| crystal | space group | case | theory | remark | result |
|---|---|---|---|---|---|
| aluminum nitride | P6_3mc, #186 | cleavage along the (01-12) plane, wurtzite structure, a corrugated cut whose sides interlock by 0.61 Å, with N outermost on both sides | r2SCAN+rVV10 on r2SCAN geometries | not checked against measurements; this cut was chosen for its relaxed work, and a flat one may break fewer bonds | peak cohesive stress in unrelaxed cleavage, approximated by the stress at r2SCAN's peak-stress opening 62.0 GPa |
| magnesia | Fm-3m, #225 | cleavage along the (311) plane, split across an interplanar gap of 0.63 Å, exposing oxygen on one face and magnesium on the opposite face | r²SCAN | not checked against measurements | maximum traction under rigid separation 42.3 GPa; separation δ at maximum traction 0.8 Å |
| silicon carbide | F-43m, #216 | cleavage along the (111) plane, split across an interplanar gap of 1.89 Å, exposing silicon on one face and carbon on the opposite face | r²SCAN | not checked against measurements | maximum traction under rigid separation 57.8 GPa; separation δ at maximum traction 0.51 Å |
| ZrC | Fm-3m | cleavage on the (111) plane, cut between atomic planes 1.36 Å apart, with Zr outermost on one side and C on the other | r²SCAN | not checked against measurements; r2SCAN probably overstates the clean faces' magnetism | maximum traction under rigid separation 66.9 GPa |